Crystal, Symmetry, Case, Functional, Result
triclinic C12H16Cl5N2Sb, "P-1, no. 2", -, r²SCAN+rVV10, formation energy from the elements -0.3 eV atom⁻¹
orthorhombic thallium copper iodide (Tl2CuI3), "Pnnm, no. 58", -, HSE, calculated bandgap 2.5 eV
rhombohedral Fe2SnP3O12, "R-3c, no. 167", -, r²SCAN+U, pressure coefficient of the band gap dE_g/dP 4.4 meV/GPa; calculated ∂E_g/∂(ln V) -0.59 eV; calculated slope of the minimum direct gap vs. ln(V/V_0) -0.79 eV; d ln M/d ln V 0.14; B 134 GPa
tetragonal palladium tin arsenide (Pd12Sn3As), "P4/mmm, no. 123", -, r²SCAN, small-sphere absorption in water over the 400–700 nm range 12 μm²/μm³; small-sphere absorption in water over the 700–1350 nm range 2.7 μm²/μm³
tetragonal magnesium indium fluoride (MgIn2F4), "I4/mmm, no. 139", -, r²SCAN, DOS effective mass m_d* of the conduction band 1.2 m₀; 300 K effective density of conduction-band states N_C 3.1e+19 cm^-3; CB1–CB2 separation 0.56 eV; hole mass 1.1 m₀; DOS effective mass m*_DOS (holes) 6.0 m₀; effective density of states in the valence band at 300 K 3.7e+20 cm^-3
monoclinic strontium molybdenum oxide (Sr4MoO6), "C2/c, no. 15", -, r²SCAN+U, elastic modulus c11 194 GPa; elastic modulus c12 67.0 GPa; elastic modulus c13 68.8 GPa; elastic modulus c22 152 GPa; elastic modulus c23 63.7 GPa; elastic modulus c33 178 GPa
hexagonal Mn3Sr5O12F, "P63/m, no. 176", -, r²SCAN+U, electron band mass 8.60 m₀
monoclinic C21H15FO2S, "P21, no. 4", -, r²SCAN+rVV10, DOS effective mass m_d* of the conduction band 5.3 m₀; 300 K effective density of conduction-band states N_C 3.1e+20 cm^-3; CB1–CB2 separation 0.01 eV; hole mass 4.1 m₀; DOS effective mass m*_DOS (holes) 4.4 m₀; effective density of states in the valence band at 300 K 2.3e+20 cm^-3
monoclinic strontium platinum gallium nitride (Sr2PtGaN), "P21/m, no. 11", -, r²SCAN, formation energy from the elements -0.8 eV atom⁻¹
orthorhombic manganese cobalt boride (MnCoB2), "Pmc21, no. 26", -, r²SCAN, average Bader volume per Mn atom 8.5 Å³; average Bader volume per Co atom 9.2 Å³; average Bader volume per B atom 7.2 Å³
Mg2CuAu4In, R-3m, -, r²SCAN, ħω_p 7.62 eV; rms Fermi velocity ⟨v_F²⟩^(1/2) 12.5 ×10⁵ m/s; product of resistivity and mean free path 10.9 ×10⁻¹⁶ Ω m²; plasma frequency along the direction where it is lowest 7.39 eV; plasma frequency along the direction where it is highest 7.73 eV; ρλ product along the best axis 10.5 ×10⁻¹⁶ Ω m²
orthorhombic cesium silver niobium sulfide (Cs2AgNbS4), "Fddd, no. 70", -, r²SCAN+rVV10, DOS effective mass m_d* of the conduction band 5.2 m₀; 300 K effective density of conduction-band states N_C 3e+20 cm^-3; CB1–CB2 separation 0.00 eV; hole mass 2.1 m₀; DOS effective mass m*_DOS (holes) 5.4 m₀; effective density of states in the valence band at 300 K 3.1e+20 cm^-3
tetragonal lanthanum chromium platinum arsenide (La2CrPt3As4), "P-4m2, no. 115", -, r²SCAN, ħω_p 2.74 eV; rms Fermi velocity ⟨v_F²⟩^(1/2) 4.13 ×10⁵ m/s; product of resistivity and mean free path 29.4 ×10⁻¹⁶ Ω m²; plasma frequency along the direction where it is lowest 1.34 eV; plasma frequency along the direction where it is highest 3.22 eV; ρλ product along the best axis 21.5 ×10⁻¹⁶ Ω m²
Ag4ZnIn2, C2/m, -, r²SCAN, volume 19 Å³/atom
tetragonal niobium silicide (Nb5Si4), "P41212, no. 92", -, r²SCAN, Nb 4d electron count per atom (filled states) 4.4; E_F-referenced center of mass of the occupied Nb 4d partial DOS -3.00 eV; Si 3p electron count per atom (filled states) 2.8; E_F-referenced center of mass of the occupied Si 3p partial DOS -4.15 eV
monoclinic La-Rh-Ir compound La3Rh2Ir, "C2/m, no. 12", -, r²SCAN, small-sphere absorption in water over the 400–700 nm range 11 μm²/μm³; small-sphere absorption in water over the 700–1350 nm range 5.6 μm²/μm³
monoclinic Pa-Ru-Zn compound PaRuZn2, "P21/m, no. 11", -, r²SCAN, volume 18 Å³/atom
trigonal potassium lithium indium iodide (KLiIn2I8), "P-3, no. 147", -, r²SCAN+rVV10, volume 41 Å³/atom
C8H16N6S2, C2/c, -, r²SCAN+rVV10, elastic modulus c46 2.3 GPa
orthorhombic Mn-Ir-Zn compound MnIr3Zn2, "Cmmm, no. 65", -, r²SCAN, total DOS at the Fermi energy calculated with SOC 0.47 per eV per atom; cohesive energy including spin-orbit coupling 4.50 eV atom⁻¹
YAgMgTe3, P21/m, -, r²SCAN+rVV10 shifted to the HSE06 gap, "calculated absorption threshold measured from the band-gap energy 0.14 eV; lowest photon energy with direct absorption coefficient α_dir ≥ 10 μm⁻¹ 2.24 eV; 589 nm absorption coefficient due to k-conserving transitions 5.5 per μm; ideal solar cell efficiency η (thickness L = 0.5 μm, direct absorption) 24.4 %"
rhombohedral gallium tin chloride (GaSnCl3), "R-3, no. 148", -, r²SCAN+rVV10, Ga 4s electron count per atom (filled states) 1.9; centre of gravity of the occupied Ga 4s states with respect to the top of the valence band -2.61 eV; Ga 4p electron count per atom (filled states) 0.9; Sn 5s electron count per atom (filled states) 1.9; centre of gravity of the occupied Sn 5s states with respect to the top of the valence band -4.54 eV; Sn 5p electron count per atom (filled states) 1.4
triclinic Au-In-Bi compound Au8In2Bi, "P-1, no. 2", -, r²SCAN, elastic modulus c11 76.6 GPa; elastic modulus c12 69.8 GPa; elastic modulus c13 72.8 GPa; elastic modulus c22 164 GPa; elastic modulus c23 91.2 GPa; elastic modulus c33 125 GPa
monoclinic V-Ru-Ir compound V2Ru3Ir, "P2/m, no. 10", Mössbauer hyperfine parameters of 99Ru, r²SCAN, mean IS (vs. metallic Ru) 0.01 mm/s